* Nb3WMo2, slab cut parallel to the (010) plane, ~8 Å slab cut parallel to {100} of the tetragonal parent structure, with Cu occupying the outermost Mo sites: HISS DOS near E_F (about ±0.2 eV) 0.585 states/eV per atom
* monoclinic Sn2Ge4Te3S3 (Pm, no. 6): DFT-PBEsol mean atomic volume 25.1 A^3/atom
* rhombohedral TaS2H (R3m, no. 160), two-dimensional crystal, 2-layer: SCAN CBM depth below vacuum 4.10 eV
* monoclinic Ru2Rh3Pt4 (C2/m, no. 12): DFT-PBEsol mean atomic volume 14.1 A^3/atom